Crystal; Case; Method; E_ads(H) from HSE06+D4 [eV]; Adsorption energy E_ads of CH3 calculated using HSE06 with the D4 dispersion correction [eV]; Hydrogen adsorption energy minus CH3 adsorption energy from HSE06 with the D4 dispersion correction [eV]
NiAs-type scandium monotelluride; (10-10) surface; the study of adsorption in HSE06+D4 (starting from r2SCAN+rVV10's structures); -1.08; -0.49; -0.59